| formula | symmetry | system | measured | functional | remark | result |
|---|---|---|---|---|---|---|
| GaAl3AsBi3 | P3m1 | - | - | hybrid DFT (HSE06) | - | near-Fermi-level density of states (DOS, window half-width ≈ 0.2 eV) 0.037 states/eV per atom; shear modulus (VRH average) 27.50 GPa; E_Hill 69.47 GPa; elastic constant C11 86.80 GPa; elastic constant C12 33.13 GPa; elastic constant C13 23.04 GPa |
| BaCrF6 | R-3m | biaxial ε∥ = +1%, (0001) plane | - | r2SCAN+rVV10 | doubtful: the run may have ended in a false, metastable or unconverged electronic or spin state | near-Fermi-level density of states (DOS, window half-width ≈ 0.2 eV) 0.635 states/eV per atom; spin polarisation of the electronic states near the Fermi level 100 % |
| TiPtCu | P4/nmm | in the unit cell of TiPtAu | - | HISS | - | near-Fermi-level density of states (DOS, window half-width ≈ 0.2 eV) 0.267 states/eV per atom |
| Pd3TeS3Se2 | P3m1 | in the unit cell of Pt3TeS3Se2 | - | rVV10 | - | near-Fermi-level density of states (DOS, window half-width ≈ 0.2 eV) 0.419 states/eV per atom |
| La2PdCuGe2 | P-6m2 | - | - | DFT (PBEsol) | - | near-Fermi-level density of states (DOS, window half-width ≈ 0.2 eV) 0.653 states/eV per atom |
| Si2CGe | P6_3mc | - | - | r2SCAN+D3(BJ) | - | near-Fermi-level density of states (DOS, window half-width ≈ 0.2 eV) 0.147 states/eV per atom |
| Ba2PdAuP2 | P-6m2 | at a pressure of 6 GPa | - | DFT-LDA | doubtful: the average over energy may be far from the value at the Fermi level itself, and can even change the other way | near-Fermi-level density of states (DOS, window half-width ≈ 0.2 eV) 0.244 states/eV per atom |
| manganese disulfide | R-3m | biaxial ε∥ = +3.6%, (0001) plane | unstrained MnS2 (Pa-3): ordered moment = 5 μB (for Mn, 4.2 K) | optB88-vdW | - | near-Fermi-level density of states (DOS, window half-width ≈ 0.2 eV) 0.243 states/eV per atom; mean Fermi speed 1.754 10⁵ m/s; spin polarisation of the electronic states near the Fermi level -62.66 %; largest on-site spin moment 2.967 μ_B |